At the r²SCAN+U level, tetragonal Li2NiZrO4 [#119] shows an electron density of states mass of 2.7 m_e, an effective density of conduction states at 300 K of 1.1e+20 per cm³, a distance to the next conduction band of its spin of 0.53 eV, a hole mass of 1.4 m_e, a hole density of states mass of 1.9 m_e and an effective density of valence states at 300 K of 6.8e+19 per cm³.
According to r²SCAN+rVV10, RbLiUS3 [Cmcm] has a largest spin moment within a sphere of 1.90 μB and a best other order less best altermagnet of -16 meV per magnetic atom.
At the r2SCAN level, monoclinic LaYRu [#14] shows an electrons per atom (filled shells, Ru 4d) of 7.5 and a band centre from the Fermi level (filled shells, Ru 4d) of -2.04 eV.
According to r2SCAN, tetragonal Y5Ni2Bi [#140] has a shear modulus of 22.2 GPa, a Young's modulus of 59.5 GPa, a Poisson ratio of 0.34, a density of 6.39 g/cm³, a hydrostatic bulk modulus of 62.6 GPa and a universal anisotropy index of 0.73.